compound, functional, shortest distance to an Cu atom at the transition state of the lowest-barrier hop [angstrom], height above the topmost atom of the clean surface at the saddle point of the lowest-barrier hop [angstrom], net Bader charge at the saddle point of the lowest-energy hopping path [e], magnitude of the adatom's Hirshfeld spin moment at the transition state of the lowest-barrier hop [μ_B]
isolated Ti adatom on strained Cu(110) (in-plane ε_xx = ε_yy = −1.5%), r2SCAN+rVV10, 2.39, 1.26, 1.05, 1.59